First-principles data

formula & space group & system & method & remark & result & measured \\
\hline
Tl2SrCl4 & Amm2 & - & r2SCAN+rVV10 & - & mean atomic volume 29.6 Å^3/atom & - \\
hexagonal ordered Ba$_{0.5}$Sr$_{0.5}$Pt & No. 187 & - & r2SCAN+rVV10 & - & largest principal plasma frequency 1.93 eV; ratio of the largest to the intermediate principal plasma frequency 1.3 & - \\
Li3SrGeN2 & P21/m & wavelength: 633, thickness: 10 & r2SCAN+rVV10 & - & smallest principal plasma frequency ħω_p 0.40 eV; optical transmission window width above the lowest-energy plasmon 0.80 eV; R at 633 nm 34 %; −ε′/ε″ (633 nm) 0.00; CIELAB L* 54; red–green coordinate a* 14 & - \\
monoclinic LuSbO$_{4}$ & No. 13 & - & r²SCAN & - & ε$_{s}$ 14.1 & - \\
rhombohedral ThNF & No. 166 & - & r2SCAN+D4 & - & ΔH$_{f}$ -3.18 eV atom⁻¹ & - \\
TlPb3S4 & Fm-3m & - & r²SCAN & - & ΔH$_{f}$ -0.57 eV atom⁻¹ & - \\
chalcopyrite AgFeSe2 & I-42d & - & r2SCAN+rVV10 & - & mass density 5.66 g/cm^3; E$_{coh}$ 3.66 eV atom⁻¹ & - \\
orthorhombic SrIn$_{4}$ & No. 74 & - & r²SCAN & - & mean atomic volume 28.0 Å^3/atom & - \\
α-Ga$_{2}$O$_{3}$ & - & temperature: 300 & Boltzmann equation in r2SCAN & - & directionally averaged lattice contribution to the thermal conductivity at 300 K (DFT, r2SCAN) 15.12 W/m-K & Ga2O3 (β, C2/m): thermal conductivity = 21 W/(m K) \\
orthorhombic B$_{4}$As$_{2}$Cl$_{4}$ & No. 43 & - & r2SCAN+rVV10 & - & ΔH$_{f}$ -0.52 eV atom⁻¹ & - \\
tetragonal ZrAs$_{2}$ & No. 129 & - & GGA-PBEsol & - & 300 K nanowire resistivity for a square cross section 8 nm on a side 32.4 μΩ cm & - \\
orthorhombic Pb$_{2}$GeCl$_{6}$ & No. 19 & - & r2SCAN+rVV10 & - & ΔH$_{f}$ -1.28 eV atom⁻¹ & - \\
rhombohedral Tl$_{3}$CS$_{3}$Cl & No. 160 & - & r2SCAN+rVV10 & - & net magnetic moment μ 0.00 μB per atom & - \\
rhombohedral NaCa$_{3}$Be$_{2}$Si$_{2}$S$_{2}$ & No. 166 & - & r²SCAN & - & net magnetic moment μ 0.00 μB per atom & - \\
cubic RbSrBi$_{2}$O$_{6}$ & No. 225 & - & GGA-PBE & - & ΔH$_{f}$ -1.41 eV atom⁻¹ & - \\
monoclinic Sc$_{2}$RuSi$_{2}$ & No. 12 & - & r2SCAN+rVV10, from the Fermi surface & - & ⟨ħω_p⟩ 2.06 eV & - \\
orthorhombic Hg$_{2}$CdSnF$_{6}$ & No. 58 & - & r2SCAN with independent particles and HSE06's gap, where absorption reaches 1 per μm & by direct transitions alone, 0.08 eV above the indirect gap & photon energy at α = 1 × 10⁴ cm⁻¹ 3.32 eV & - \\
TaSe2Br2 & C2/m & - & r2SCAN+rVV10 with independent particles and HSE06's gap & - & electronic contribution to the relative permittivity at the independent-particle level 6.67; polarization anisotropy of the absorption onset 1.28 eV; theoretical maximum solar cell efficiency for a film 500 nm thick 21.8 %; absorption coefficient at 589 nm 1.06 per μm & - \\
trigonal Si$_{6}$B$_{2}$As$_{4}$O$_{21}$ & No. 143 & - & HSE06 & - & calculated smallest direct band-gap energy E$_{g}$,dir 6.14 eV & - \\
orthorhombic ZnAlSbBr$_{2}$ & No. 20 & - & HSE06+D3 & - & mean atomic volume 28.8 Å^3/atom & - \\
orthorhombic KTaOF$_{4}$ & No. 71 & - & r²SCAN & without LO-TO splitting & highest Γ-point phonon frequency 642 cm-1 & - \\
tetragonal CsNaTe & No. 129 & - & r2SCAN+rVV10 & - & mean atomic volume 39.5 Å^3/atom & - \\
half-Heusler MgPdSb & F-43m & wavelength: 633, thickness: 10 & GGA-PBE & - & CIELAB yellow-blue coordinate b* -26; CIELAB chroma 26; total solar absorptance of a smooth, flat surface 41 %; luminous transmittance T$_{lum}$ at a film thickness of 10 nm 64 %; spectral width of the hyperbolic region 0.00 eV & - \\
orthorhombic TiMo$_{2}$B$_{4}$ & No. 71 & - & r²SCAN & - & charge-current spin polarization P$_{j}$ (majority spin positive) 0.0 %; lowest plasma frequency ω$_{p}$ along any direction 5.72 eV; largest plasma energy ħω_p along any direction 5.92 eV; average ρλ product 9.1 10⁻¹⁶ Ω m²; product of bulk resistivity and mean free path along the most favourable axis 8.8 10⁻¹⁶ Ω m²; ρλ figure of merit along the least favorable axis 9.9 10⁻¹⁶ Ω m² & - \\
monoclinic Cs$_{2}$Mo$_{3}$O$_{10}$ & No. 15 & - & r²SCAN & - & high-frequency dielectric constant 3.01; minimum optical phonon frequency at q = 0 35 cm-1; ω$_{max}$(Γ) with LO–TO splitting 982 cm-1 & - \\
monoclinic CsVOF$_{4}$ & No. 14 & - & r2SCAN+rVV10 & - & net magnetic moment μ 0.00 μB per atom & - \\
orthorhombic ScGeSi & No. 63 & wavelength: 633, thickness: 10 & GGA-PBEsol & - & ⟨σ$_{abs}$⟩/V over the 700–1350 nm band for a small sphere in H₂O 4.6 μm² per μm³; average interband ε$_{2}$ from 800 to 2500 nm 40.1 & - \\
TcPt2Cd & P4/mmm & - & a learned potential, which relaxed it where DFT didn't & - & relaxed volume (MLIP only) 15.44 Å^3/atom; E$_{form}$ (relaxed and evaluated with an ML potential) -0.238 eV atom⁻¹; distance to the convex hull for the structure optimised solely with a machine-learnt potential 64 meV per atom & - \\
Hf6NiSb2 & P-62m & - & r2SCAN, from the Fermi surface & - & ⟨ħω_p⟩ 3.33 eV & - \\
LiOs2Be7Si2 & P3m1 & - & phonons alone in r2SCAN, at 300 K & - & electron λ$_{mfp}$ (300 K, r2SCAN) 6.7 nm & - \\
trigonal Na$_{2}$ZrI$_{6}$ & No. 162 & - & r²SCAN & - & net magnetic moment μ 0.00 μB per atom & - \\
K13Na12Cl25 & C2/m & - & r2SCAN+rVV10 & - & mass density 2.10 g/cm^3; E$_{coh}$ 3.35 eV atom⁻¹ & - \\